When MoO2Br2 + SiH2I2 → MoO2BrI + SiH2BrI (gas-phase ligand exchange) is calculated with ωB97M-V//ωB97X-D3(BJ) (remark: not checked against measurements), the ΔH‡ (298 K, singlet path, vs. separated reactants) is 95.7 kJ/mol. We ran ωB97M(2)//PBE0-D3(BJ) on the gas-phase reaction AlH3(NMe3) + H2O → AlH2(OH)(NMe3) + H2 (remark: not checked against measurements; the barrier from the reactants' complex may be much higher) and found that its single-step enthalpy of the transition state relative to separated reactants at 298 K is 34.4 kJ/mol. When the gas-phase reaction Hf(MeCp)2(CH3)2 + cyclo[NHSiH2NHSiH2] → Hf(cyclo[NSiH2NHSiH2])(MeCp)(CH3)2 + MeCpH (second reactant: a molecular model of a silazane ring of two Si; surface modeled: silicon nitride; MeCpH: 1-methylcyclopentadiene) is calculated with PBE0-D3(BJ)//ωB97X-D3(BJ) (remark: not checked against measurements; a structure keeps a stray imaginary mode), the ΔH‡ (298 K, singlet path, vs. separated reactants) is 107.7 kJ/mol. We ran ωB97M(2)//PBE0-D3(BJ) on the gas-phase reaction Hf(nPr)Cl3 → HfHCl3 + propene (remark: not checked against measurements; the saddle lies below the separated products) and found that its HTS − H_reactants at 298 K, single step is 115.3 kJ/mol. We ran PW6B95-D3(BJ)//ωB97X-D3(BJ) on SiCl(CH3)3 + AlH3 → SiHCl(CH3)2 + AlH2(CH3) (gas-phase ligand exchange) (remark: not checked against measurements) and found that its ΔH‡ (298 K, singlet path, vs. separated reactants) is 81.4 kJ/mol. We ran RPBE//PBE0-D3(BJ) on the gas-phase reaction Al(CH3CH(CH2)CH3)2(iPr-amd) → AlH(CH3CH(CH2)CH3)(iPr-amd) + CH3C(CH2)CH3 (iPr-amd: N,N'-diisopropylacetamidinate) (remark: the same calculation in ωB97M-V missed its lab check on main-group barriers) and found that its transition-state enthalpy relative to reactants at 298 K, one step is 174.7 kJ/mol. When the gas-phase reaction SiI3OC(CH3)(CHC(CH3)(O)) → CH3CCC(CH3)O + SiI3OH is calculated with r²SCAN-D4//PBE0-D3(BJ) (remark: the same calculation in ωB97M-V missed its lab check on main-group barriers), the transition-state enthalpy relative to reactants at 298 K, one step is 297.3 kJ/mol. When the gas-phase reaction SiH3OCH(CH3)2 → SiHOCH(CH3)2 + H2 is calculated with RPBE//PBE0-D3(BJ) (remark: the same calculation in ωB97M-V missed its lab check on main-group barriers), the transition-state enthalpy relative to reactants at 298 K, one step is 231.0 kJ/mol.